Formula & System & Theory & Remark & Result \\
\hline
low-density amorphous InGaZnO$_{4}$ (4.75 g/cm³) & O atom (bonded to 1 Ga and 2 Zn; to 1 In, 1 Ga and 1 Zn without the defect; 3.16 Å from the defect) at an O vacancy holding one H (charge -1; as H on metal; the missing O was bonded to 2 In and 1 Ga; nearest metals Ga at 1.9 Å, In at 2.0 Å, In at 3.1 Å, Zn at 3.1 Å and In at 3.8 Å) & HSE06 on r2SCAN geometries & such values missed their lab check; a learned potential made the glass; it may ionize in a larger cell; metals trap two of the electrons, and in HSE06 such forms are almost never as stable as charge +1 & oxygen-17 quadrupolar coupling C_Q 4.21 MHz \\
amorphous mixed oxide of indium, gallium and zinc in the atomic proportions 5:1:3 & O atom (bonded to 4 In; 3.51 Å from the defect) at interstitial H (charge -1; as a hydroxyl; nearest metals Ga at 2.4 Å, In at 2.4 Å, In at 2.7 Å, Ga at 2.9 Å and In at 2.9 Å) & LAK on r2SCAN geometries & such values missed their lab check; a learned potential made the glass; the structure isn't a minimum in HSE06; metals trap two of the electrons, and in HSE06 such forms are almost never as stable as charge +1; includes a lasting rearrangement of the glass & oxygen-17 quadrupolar coupling C_Q 2.48 MHz \\
amorphous In-Ga oxide (In:Ga = 1:1) & O atom (bonded to 1 In and 2 Ga; 2.83 Å from the defect) at an O vacancy holding one H (charge +1; as H on metal; the missing O was bonded to 1 In and 3 Ga; nearest metals Ga at 1.8 Å, In at 2.0 Å, Ga at 2.5 Å, Ga at 2.7 Å and Ga at 3.0 Å) & HSE06 on r2SCAN geometries & such values missed their lab check; a learned potential made the glass & oxygen-17 quadrupolar coupling C_Q 3.04 MHz \\
amorphous In-Ga-O with In:Ga = 1:5 & O atom (bonded to 3 Ga at 1.83 to 1.90 Å), defect-free, melt-quenched sample 1 & r2SCAN with semicore states & such values missed their lab check; a learned potential made the glass & oxygen-17 quadrupolar coupling C_Q 6.24 MHz \\
amorphous mixed oxide of indium, gallium and zinc in the atomic proportions 2:2:1 & O atom (bonded to 1 In, 1 Ga and 2 Zn; 2.88 Å from the defect) at interstitial H (charge -1; as H on metal; nearest metals Ga at 1.8 Å, Zn at 1.9 Å, In at 2.0 Å, Ga at 3.3 Å and Zn at 3.7 Å) & r²SCAN & such values missed their lab check; a learned potential made the glass; usually not the lowest form at this charge & oxygen-17 quadrupolar coupling C_Q -3.58 MHz; η$_{Q}$ 0.19 \\
amorphous In-Ga-Zn oxide (In:Ga:Zn = 1:4:1) & O atom (bonded to 2 Ga and 1 Zn; 3.14 Å from the defect) at an O vacancy holding two H (charge +2; as one H on metal and a hydroxyl; the missing O was bonded to 1 In and 2 Ga; nearest metals Ga at 1.6 Å, Ga at 2.0 Å, In at 2.6 Å, Ga at 3.2 Å and Ga at 3.3 Å) & r²SCAN & such values missed their lab check; a learned potential made the glass & oxygen-17 quadrupolar coupling C_Q 4.53 MHz; η$_{Q}$ 0.36 \\
amorphous mixed oxide of indium, gallium and zinc in the atomic proportions 2:1:1 & O atom (bonded to 2 In, 1 Ga and 1 Zn; 3.22 Å from the defect) at interstitial H (charge -1; as H on metal; nearest metals Zn at 1.7 Å, In at 2.0 Å, Ga at 2.7 Å, In at 3.2 Å and In at 3.3 Å) & r²SCAN & such values missed their lab check; a learned potential made the glass; usually not the lowest form at this charge & oxygen-17 quadrupolar coupling C_Q -3.85 MHz; η$_{Q}$ 0.27 \\
amorphous In-Zn-O with In:Zn = 5:1 & O atom (bonded to 4 In; 2.59 Å from the defect) at interstitial H (charge -1; as H on metal; nearest metals In at 1.8 Å, In at 2.6 Å, In at 2.7 Å, In at 3.0 Å and In at 3.1 Å) & r²SCAN & such values missed their lab check; a learned potential made the glass; usually not the lowest form at this charge & oxygen-17 quadrupolar coupling C_Q -2.46 MHz; η$_{Q}$ 0.74 \\